DFT results

Crystal	Symmetry	System	Method	Result
Ca2GeO4	Pnma, orthorhombic	-	r²SCAN	axial strain εa (%) at a volume strain of 1% 0.46; percentage b-axis strain at 1% volumetric strain 0.32; percent expansion of the c axis for 1% volume expansion 0.21
CaAl2O4	P21, monoclinic	-	r²SCAN	highest longitudinal-optic (LO) polar mode frequency 941 cm^-1
PbTiO4	I41md, tetragonal	conduction-band electrons	r²SCAN+SOC	S (900 K, doping 1e+18 cm⁻³) -640 μV/K; S (900 K, doping 1e+19 cm⁻³) -442 μV/K; S (900 K, doping 1e+20 cm⁻³) -252 μV/K; S (900 K, doping 1e+21 cm⁻³) -107 μV/K
PrCd3P3	P63/mmc, hexagonal	-	r²SCAN	heat of formation -0.6 eV/atom
ν-DyBO3	-	-	r²SCAN	specific heat capacity at constant volume cV (T = 298 K) 0.367 J/g·K
Y3Al5O12 garnet	-	conduction-band electrons	HSE	S (300 K, doping 1e+18 cm⁻³) -496 μV/K; S (300 K, doping 1e+19 cm⁻³) -300 μV/K; S (300 K, doping 1e+20 cm⁻³) -127 μV/K; S (300 K, doping 1e+21 cm⁻³) -28 μV/K
ScZnSn	P63/mmc, hexagonal	-	r²SCAN	ħω_p 2.3 eV; root-mean-square Fermi velocity 0.50 ×10⁶ m/s; electronic density of states N(EF) for both spin directions 0.17 per eV per atom; total e–ph coupling constant 0.12; transport electron-phonon coupling constant 0.12; energy below which phonons contribute 50% of the transport coupling constant λtr 19 meV
orthorhombic La2Ti2O7	Cmc21, orthorhombic	-	r²SCAN	n (E ∥ a) 2.318; refractive index for polarisation parallel to the b-axis 2.217; nc 2.275
HfRhBi	F-43m	Hf 4f core level, reference: hafnium, in space group 194	r²SCAN	VBM-referenced binding energy (BE) 15.14 eV; core-level shift 0.94 eV; initial-state BE shift 0.68 eV; final-state contribution to the core-level shift 0.25 eV
TlC3H2S	P-1, triclinic	-	r²SCAN+SOC	carrier concentration n = p in the undoped material at 900 K 7.4e+15 per cm³
orthorhombic LaGaO3	Pnma, orthorhombic	at 600 K	r²SCAN	median mean free path of heat carriers 8.6 nm; median heat-carrier speed 2.9 km/s; median lifetime of heat-carrying phonons 2.9 ps
Li2NiGe3O8	P4332	-	HSE	optical permittivity ε_opt 3.33; refractive index n 1.82; n_max − n_min 0.000; below-gap reflectance 0.085; electronic polarizability αe 14.3 Å³ per formula unit